DFT results

CuZnO2 (P3m1), Ga substituting for Zn, 25% Ga / AM05 / density of states within about 0.4 eV of the Fermi level: 0.550 states/eV per atom
monoclinic Pd3Pt2NiSi2Ge (Pm, monoclinic) / WC / density of states within about 0.4 eV of the Fermi level: 0.254 states/eV per atom
NiAsSe3 (C2/m) / DFT (LDA) / density of states within about 0.4 eV of the Fermi level: 0.556 states/eV per atom
monoclinic IrCo2NiSi4 (Pm, monoclinic) / DFT (LDA) / density of states within about 0.4 eV of the Fermi level: 0.384 states/eV per atom
tetragonal MoCrAl (I4mm, tetragonal) / DFT (PBEsol) / density of states within about 0.4 eV of the Fermi level: 0.770 states/eV per atom
orthorhombic In3Na5O4 (Pmm2, orthorhombic), Pb substitutional on In (Pb_In) (3-fold site), 11.1% Pb substitution / DFT (PBE) / density of states within about 0.4 eV of the Fermi level: 0.105 states/eV per atom
monoclinic Si3Ge2C7 (Cm, monoclinic) / DFT (PBEsol) / density of states within about 0.4 eV of the Fermi level: 0.128 states/eV per atom
hexagonal LiAg3 (P63/mmc, hexagonal), Zn substitutional on Li (Zn_Li), +3% equibiaxial strain parallel to (0001), Zn doping level 25% / r2SCAN+SOC (remark: doubtful) / density of states within about 0.4 eV of the Fermi level: 0.246 states/eV per atom
cubic LaB12 (lanthanum dodecaboride) (Fm-3m, cubic) / DFT (PBE) / density of states within about 0.4 eV of the Fermi level: 0.087 states/eV per atom
tetragonal Zr2CN (P4/mmm, tetragonal) / DFT (PBE) / density of states within about 0.4 eV of the Fermi level: 0.264 states/eV per atom
tetragonal CoIr (P4/nmm, tetragonal) / DFT (PBEsol) / density of states within about 0.4 eV of the Fermi level: 1.232 states/eV per atom / spin polarisation near the Fermi level: -32.70 % / largest spin moment on one atom: 1.773 μB
trigonal TaWMoN3 (P3m1, trigonal) / DFT (PBEsol) / density of states within about 0.4 eV of the Fermi level: 0.484 states/eV per atom